Computed values

| formula | case | method | remark | IR intensity per cell from the dynamic dipole normal to the surface [km/mol] |
|---|---|---|---|---|
| hydrogen-covered 2×1 silicon (001) surface | band of the bend of H bonded to two Si (the lower in wavenumber of 2 such; one mode per cell) at the reacting site after the step H* + H* → H2(g) (with both atoms from the first of two neighbouring top atoms that aren't dimerised (SiH-H and SiH-H); each site atom also has an outer H), 2.4 nm² cell | r2SCAN+rVV10 | not checked against measurements; this method's intensities are noisy on Si and Ge, and weak ones by twofold or more; the product may have lower forms | 0.1 |
| a-SiO$_{2}$ terminated by OH at an areal density of 4.1 nm⁻² | band of the antisymmetric C-H stretch of CH3 bonded to C (6 modes per cell) at the reacting site after the step O-H* + Hf(NEtMe)4 → O-Hf(NEtMe)3* + HNEtMe, 1.5 nm² cell | rev-vdW-DF2 | not checked against measurements; one small patch, and a learned potential made the glass; the product may have lower forms | 38 |